First-principles data

formula	space group	case	functional	remark	transverse orbital magnetoresistance Δρ/ρ (averaged over three axes, with field times mean free path at 100 T nm) [%]	transverse orbital magnetoresistance Δρ/ρ (averaged over three axes, with field times mean free path at 1000 T nm) [%]	longitudinal orbital magnetoresistance Δρ/ρ (averaged over three axes, with field times mean free path at 100 T nm) [%]	longitudinal orbital magnetoresistance Δρ/ρ (averaged over three axes, with field times mean free path at 1000 T nm) [%]
La3Ta2N6	I4/mmm	r2SCAN structure	LAK + Boltzmann transport with a constant mean free path	not checked against measurements	1.1	50	0.30	4.6